Crystal, Space group, Functional, Mean atomic volume [Å³/atom]
tetragonal Y2ZnGeO6, "I-42m, tetragonal", r2SCAN, 13
monoclinic intermetallic VCr2Cu, "P21/m, monoclinic", r2SCAN, 13